Calculated properties

According to r²SCAN+rVV10, the reaction Hf(NMe2)4 → Hf(NMe2)3* + NMe2* (Hf(NMe2)4 = tetrakis(dimethylamido)hafnium) at a full inhibitor layer of hexafluoroacetylacetone (enol) (bound by Hhfac → C5HO2F6* + ½ H2; 2.5 per nm²) on bare Ru(0001) (1.57 nm² cell) (remark: an unconfirmed saddle; the inhibitors move aside, over an unknown barrier) has a Hf–N distance between the reacting atoms in the transition state of 2.75 Å, a Hf–Ru distance between the reacting atoms in the transition state of 4.75 Å and a N–Ru distance between the reacting atoms in the transition state of 2.27 Å.